## orthorhombic CrO2 (Pnma, orthorhombic), no spin
r2SCAN meta-GGA results
remark: doubtful: it includes the strain energy of another functional's geometry
E − E(FM start): 1049 meV per Cr atom

## chalcopyrite CuBS2, -0.5% biaxial strain in the (001) plane
DFT-LDA results
cell volume per atom: 13.4 Å³ per atom

## trigonal Mg2AsI (P3m1, trigonal)
DFT-LDA results
computed smallest direct gap: 1.449 eV

## BaNbAg2Sb4 (P4mm)
GGA-PBEsol results
enthalpy of formation: -0.17 eV/atom

## SrCaPbTiO6 (I-4), -0.75% biaxial strain in the (001) plane
HSE06 hybrid DFT results
remark: doubtful: it includes the strain energy of another functional's geometry
strain energy: 1.597 meV/atom

## orthorhombic HfTeO4 (Cmmm, orthorhombic)
SevenNet-l3i5 (machine-learned potential) results
enthalpy of formation: -2.13 eV/atom

## monoclinic ordered Ta0.5Nb0.5C (Cm, monoclinic)
GGA-PBEsol results
density of electronic states g(E) within roughly 0.4 eV on either side of the Fermi level: 0.336 states/eV per atom

## ordered MoS0.5Se1.5, sheet
GGA-PBEsol results
electron effective mass m*: 0.59 m0

## Gd2Ru2Al (Cmce)
PBE+U results
maximum spin magnetic moment on a single atom: 6.940 μ_B

## ZnSiO3 (Ibam), +1.5% uniaxial strain along [100]
DFT-LDA results
computed smallest direct gap: 3.630 eV

## monoclinic CoAl (C2/m, monoclinic), +2% biaxial strain in the (010) plane
GGA-PBE results
density of electronic states g(E) within roughly 0.2 eV on either side of the Fermi level: 0.704 states/eV per atom
spin polarization near the Fermi level: -27.28 %
maximum spin magnetic moment on a single atom: 0.562 μ_B
strain energy: 8.336 meV/atom
average in-plane stress (tensile positive): 5.363 GPa

## orthorhombic Ba3HfSn2O9 (Pmmm, orthorhombic), on the lattice of Ba3HfTi2O9
r2SCAN meta-GGA results
electron effective mass m*: 0.30 m0

## C15 MgCu2, -1.5% biaxial strain in the (111) plane
EAM (force field) results
strain energy: 3.753 meV/atom
average in-plane stress (tensile positive): -2.708 GPa

## monoclinic Lu2GaAlO6 (C2/m, monoclinic)
DFT-LDA results
electron effective mass m*: 0.40 m0

## rhombohedral NbMn2Ni (R-3m, rhombohedral)
GGA-PBE results
lattice constant a: 5.287 Å
lattice constant c: 19.50 Å

## ReTe2, sheet
AM05 results
computed band gap: 0.00 eV